First-principles data

monoclinic gallium(III) oxide, indium–sulfur defect pair (In_Ga–S_O), charge +1, spin 1/2, on the O site with 3 Ga at a mean 1.91 Å and the Ga site with 6 O at a mean 2.00 Å, about C1 symmetry, nucleus: Ga with 4 O at 1.81 to 1.89 Å, 2.88 Å from the atom with the most spin by HSE06 hybrid DFT (remark: this charge is never the stable one; the isotropic part lacks core polarization) → isotropic hf interaction constant a of ⁶⁹Ga -41.1 MHz, Ga-69 dipolar hyperfine constant A_dip (A∥ = A_iso + 2A_dip) -1.16 MHz
Pd_1 on Rh(110) by transition-state theory on r²SCAN+rVV10 with PBEsol's prefactor (remark: this method missed its lab check on barriers; the slab's magnetism may be an artefact) → rate constant k_hop(25 °C) per path, easiest direction 620 s⁻¹, rate constant k_hop(100 °C) per path, easiest direction 50000 s⁻¹, rate constant k_hop(250 °C) per path, easiest direction 7.4e+06 s⁻¹, rate constant k_hop(400 °C) per path, easiest direction 1.2e+08 s⁻¹
a-In-Zn-O (cation ratio In:Zn = 1:3), Zn atom (bonded to 5 O; to 4 O without the defect; 2.64 Å from the defect) at interstitial H (charge -1; as a hydroxyl; nearest metals Zn at 2.2 Å, Zn at 2.4 Å, Zn at 2.5 Å, Zn at 2.5 Å and Zn at 2.6 Å) by r2SCAN meta-GGA (remark: not checked against measurements; a learned potential made the glass; it may ionize in a larger cell; metals trap two of the electrons, and in HSE06 such forms are almost never as stable as charge +1; without the cell's charged background, about 0.2 eV higher per unit of positive charge; with the core hole its sign may differ) → initial-state ΔBE(Zn 1s) vs. the Zn mean in the defect-free film -0.49 eV, change in the atom's initial-state Zn 1s binding energy on introducing the defect -0.31 eV
SiI adsorbed on Si-terminated TaSi2(10-12) precovered with 15.7 Si per nm², 1.53 nm² cell by r²SCAN+rVV10//rev-vdW-DF2 (remark: the same calculation in rev-vdW-DF2 missed its lab check on clean surfaces; the surface itself rearranges; the layer rearranges into a lower form than its reference; the layer is metastable) → formation energy referenced to gas-phase SiH₄, HI and H₂ -1.40 eV, E_ads − E_ads(clean surface), positive if weaker 0.30 eV
gaseous GeCl3(hfac), name: trichloro(hexafluoroacetylacetonato)germane by B2GP-PLYP-D3(BJ)//ωB97X-D3(BJ) (remark: not checked against measurements) → VIE 10.81 eV, adiabatic IP 9.97 eV, EA_vert 1.41 eV, adiabatic electron affinity (EA_a) 2.75 eV, VDE (anion) 3.44 eV
Cu (copper) [Fm3̄m], ordered alloy with Mg on 1 of 16 Cu sites, Cu₁₅Mg, no net charge, symmetry Im-3m, stretched along [110], other stresses zero by r2SCAN meta-GGA → dilatation at 1% applied strain in tension 0.3 %, dilatation at 2.5% applied strain in tension 0.7 %, dilatation at 5% applied strain in tension 1.2 %, dilatation at 6.2% applied strain in tension 1.4 %, dilatation at 7% applied strain in tension 1.4 %, dilatation at 7.5% applied strain in tension 1.4 %
reconstructed F-terminated amorphous Al₂O₃, one impact of a neutral 25 eV Ar atom, normal-incidence trajectory, lateral offset 1.32 Å from F (0.7 Å above top) and 1.45 Å from Al (0.5 Å below top), T = 0 K, evaluated when the force on the projectile is greatest by r²SCAN+rVV10 on r²SCAN geometries (remark: not checked against measurements; one trajectory, not a mean; a learned potential made the glass) → potential energy V (zero for the slab at rest with the projectile far away) 7.78 eV
OH-terminated α-cristobalite SiO₂(101) with 4.9 OH nm⁻² as single silanols, reaction O-SiH(NMe2)2* + OH → O-SiH(NMe2)(NMeCH2)* + H2O (hydrogen abstraction by a radical; following O-H* + SiH(NMe2)3 → O-SiH(NMe2)2* + HNMe2; the grafted Si is bonded to one O of the surface), 1.63 nm² supercell by rev-vdW-DF2//r²SCAN+rVV10 (remark: not checked against measurements; an electron probably moves, or a bond changes, on adsorption; the surface has already gained unpaired spins) → E_ads before reaction (negative = bound) -1.95 eV
zinc blende boron phosphide, nickel atom occupying a boron lattice site (Ni_B), charge state +1, free-carrier scattering neglected by r²SCAN + T-matrix and Boltzmann transport (remark: this method missed its lab check on dopants that give free carriers; rough, as it's largely extrapolated to long waves; rough, as its electronic state depends on the k-points) → 300 K lattice thermal conductivity at a defect density of 1E21 cm-3 33.3 W m-1 K-1
reactant-side complex (gas-phase protolysis, AlCl₃ + CH₃CH₂OH → Al(CH₃CH₂O)Cl₂ + HCl), singlet state by PW6B95-D3(BJ)//ωB97X-D3(BJ) (remark: not checked against measurements) → enthalpy change from the free reactants at 298 K -135.3 kJ/mol
rhombohedral LaAlO3 [R-3c], Li on La's site, with the pure elements as reservoirs by r²SCAN with HSE06 band edges (remark: not checked against measurements) → formation energy for EF in the middle of the band gap 5.45 eV, preferred defect charge q with the electron chemical potential at mid-gap -2 e
interstitial H in amorphous In-Ga-Sn-Zn oxide (In:Ga:Sn:Zn = 2:1:1:2), defect charge -1, OH group bound through O to Ga, Zn and In at 1.93, 2.01 and 2.42 Å, respectively, next-nearest O at 2.77 Å from H by r2SCAN meta-GGA (remark: a learned potential made the glass; this method's wavenumbers just missed their lab check) → O-H stretching frequency in the harmonic approximation 3207 cm^-1, O–H bond length 0.986 angstrom, Bader net charge on hydrogen 0.50 e